Calculated properties

the gas-phase reaction V(OiPr)4 → VH(OiPr)3 + Me2CO was studied in r2SCAN-D4//PBE0-D3(BJ) (remark: not checked against measurements; the saddle lies below the separated products), where its one-step activation enthalpy at 298 K equals 181.1 kJ mol⁻¹.

Within TASK on r2SCAN geometries, SiGe (F-43m) at a substitutional Bi doping level of 2.2×10²⁰ cm⁻³ (Ge-site dopant fraction x = 0.926%) (ordered alloy supercell, periodic charge-neutral doping, pristine r2SCAN lattice constants, SOC not included) (remark: not checked against measurements) is found to have an energy of the L valley above the CBM (undoped) of 0.541 eV and a shift of the L-point conduction band valley relative to EC after doping of 0.013 eV.

Within optB88-vdW//r2SCAN+rVV10, an inhibitor layer of pinacolborane (bound by HBpin → BC6H12O2* + ½ H2) on bare Cu(111) (1.48 nm² cell) (remark: r2SCAN+rVV10 missed its lab check on layers' densities and losses) is found to have a saturation uptake per unit area, until sites run out or further molecules gain over 0.5 eV less than the first of 2.7 molecules per nm².

Within r2SCAN + T-matrix and Boltzmann transport, Br on C's site in 4H-SiC (P63mc) (4H polytype, hexagonal (h) C site, charge +3, no free-carrier scattering, 1e20 defects/cm³) (remark: this method missed its lab check on dopants that give free carriers) is found to have an average phonon-defect scattering rate at 2 THz due to the mass difference only of 0.49 ns⁻¹, an average phonon-defect scattering rate at 3 THz due to the mass difference only of 3.2 ns⁻¹, an average phonon-defect scattering rate at 4 THz due to the mass difference only of 16 ns⁻¹, an average phonon-defect scattering rate at 6 THz due to the mass difference only of 260 ns⁻¹, an average phonon-defect scattering rate at 8 THz due to the mass difference only of 110 ns⁻¹ and an average phonon-defect scattering rate at 12 THz due to the mass difference only of 66 ns⁻¹.

Within PBEsol, polar orthorhombic (Pca21) HfO2 with Si on 6.25% of the cation sites, with the dopants filling adjacent cation planes in turn, normal to the polar phase's b axis (stress-free, Hf30Si2O64 cell, single domain, axis 1 the long one and 3 along the polarization as counted from fluorite) (remark: not checked against measurements; linear only in small strains) is found to have an e33 of -1.73 C/m2, an e31 of -2.16 C/m2, an e32 of -1.52 C/m2, an e15 of -0.48 C/m2 and an e24 of 0.66 C/m2.

Within HSE06 on r2SCAN geometries, an O atom (neighbours Ga at 1.89 Å (which has 4 O), Zn at 1.97 Å (3 O), Zn at 2.09 Å (5 O), In at 2.16 Å (5 O); 2.58 Å from the defect) at an O vacancy (charge +2; the missing O was bonded to 2 In and 2 Zn; nearest metals In at 2.2 Å, In at 2.3 Å, Zn at 2.4 Å, Zn at 2.8 Å and Zn at 3.0 Å) in amorphous multicomponent oxide with In, Ga and Zn cations in a mole ratio of 3:1:1 (remark: such values missed their lab check; a learned potential made the glass) is found to have a NQCC C_Q for ¹⁷O of 2.63 MHz and an EFG asymmetry parameter η of 0.20.

the Σ17(223)[1-10] STGB in fcc Al was studied in PBEsol (remark: not checked against measurements), where its interfacial work of separation equals 1.69 J/m2.

Within B2GP-PLYP-D3(BJ)//ωB97X-D3(BJ), gaseous CaCl2 (name: calcium dichloride) (remark: not checked against measurements) is found to have a vertical IP of 10.65 eV, an adiabatic IE of 9.71 eV, an electron affinity at the fixed neutral geometry of 0.83 eV, an electron affinity (adiabatic) of 1.09 eV and a negative-ion vertical detachment energy of 1.33 eV.

Within a mean-field microkinetic model on RPBE//rev-vdW-DF2 (worse than guessing on published processes), thermal TiSi2 ALD with Ti(CH3)Cl3 as the precursor followed by SiH4 and then H2 as co-reactants on the Si-terminated (111) face of C54 TiSi2 (doses: 10 Pa for 2 s then 100 Pa for 10 s then 100 Pa for 10 s, with 5 s purges) (remark: this model missed its lab check; the model has no sink for the precursor's carbon, so any that stays limits growth; saturation is unsure, as dense layers rebuild the surface; no growth of TiSi2; that may be false, as this functional puts deposition too far uphill) is found to have a net Si growth per cycle at 100 °C of 0.00 atoms/nm², a net Ti growth per cycle at 100 °C of 0.00 atoms/nm², a net Si growth per cycle at 200 °C of 0.00 atoms/nm², a net Ti growth per cycle at 200 °C of 0.00 atoms/nm², a net Si growth per cycle at 300 °C of 0.00 atoms/nm² and a net Ti growth per cycle at 300 °C of 0.00 atoms/nm².

Within r2SCAN, Ce-substituted Pca2₁ Hf0.5Zr0.5O2, 3.12% of cation sites (stress-free, one Zr16Hf15CeO64 SQS, monodomain, 1 = long axis, 3 = polarization direction with fluorite as the nonpolar reference) (remark: not checked against measurements) is found to have an elastic stiffness constant C44 of 90 GPa, an elastic stiffness constant C55 of 86 GPa and an elastic stiffness constant C66 of 125 GPa.

Within PBEsol, polar orthorhombic (Pca21) ZrO2 with Al on 6.25% of the cation sites, Ge on 3.12% of the cation sites and compensating vacancies on 1.56% of the O sites (stress-free, one quasi-random Zr29Al2GeO63 cell, uniform polarization reversal with oxygen crossing the cation planes, through Pbcm) (remark: the same calculation in r2SCAN+rVV10 missed its lab check; the polar phase is strongly distorted; real films switch at far lower fields) is found to have a forward intrinsic coercive field (maximum-slope estimate from the switching path) of 17.0 MV/cm and a theoretical intrinsic coercivity from the steepest slope of the polarization-reversal path, backward of 13.8 MV/cm.

Within r2SCAN+rVV10, wurtzite AlN with Zn on 12.5% of the cation sites and Zr on 12.5% of the cation sites (stress-free, one quasi-random Al36Zn6Zr6N48 cell) is found to have an ECN(Al) of 3.9, a d_mean(Al), bond length of 1.897 angstrom, an ECN(Zr) of 4.0, a d_mean(Zr), bond length of 2.061 angstrom, an ECN(Zn) of 3.9 and a d_mean(Zn), bond length of 2.032 angstrom.

Within r2SCAN+rVV10//rev-vdW-DF2, the reaction SiCl2I* → SiCl2* + I* on Si-terminated tetragonal WSi2(112) (remark: not checked against measurements) is found to have a reaction energy at infinite separation of the adsorbed species of -0.56 eV.

gaseous C9H21O3Sb (SMILES CC(C)[O][Sb]([O]C(C)C)[O]C(C)C) (from the crystal with space group Pbca, 8 formula units per primitive cell) was studied in rev-vdW-DF2, where its electric dipole moment equals 1.10 D and its d_avg(Sb–O) equals 1.985 angstrom.

Within HSE06 ΔSCF on r2SCAN+rVV10 geometries, a Hf atom (bonded to 4 O, and to O of the surface) of intact adsorbed Hf(OiPr)4 on α-cristobalite SiO2 (101) with silanol number αOH = 4.9 nm⁻² (single silanols) (θ = 0.61 nm⁻²) (remark: its lab check passed, but had no case like this; its calibration, in a metal, may not carry over; at best metastable, as a reacted form is lower; less sure for a transition metal in a compound) is found to have a Hf 4f7/2 core-electron binding energy (CEBE) from the adsorbate-free substrate's vacuum level on a scale anchored to one measured line of 21.34 eV.

Within r2SCAN, Mg-doped layered hexagonal ZnO (8.33% of cation sites, layers held flat) (fully relaxed Zn44Mg4O48 supercell, one special quasi-random structure) (remark: not checked against measurements) is found to have a lattice constant a of 3.425 angstrom and a lattice constant c of 4.444 angstrom.